DFT results

The reaction O-H* + Hf(NMe2)4 → O-Hf(NMe2)3* + HNMe2 (Hf(NMe2)4 = tetrakis(dimethylamido)hafnium) at a full inhibitor layer of benzotriazole (bound by benzotriazole + OH* → C6H4N3* + H2O; 4.2 per nm²), less one molecule per cell, on amorphous HfO2 with 6.7 OH per nm² (1.19 nm² cell) was studied in r²SCAN+rVV10 (remark: a surface atom is drawn up, over an unknown barrier; an unconfirmed saddle; one patch of a glass that a learned potential made), where its reacting H-N distance at the transition state equals 1.46 Å, its reacting Hf-O distance at the transition state equals 2.32 Å, its reacting O-H distance at the transition state equals 1.11 Å and its reacting Hf-N distance at the transition state equals 2.25 Å.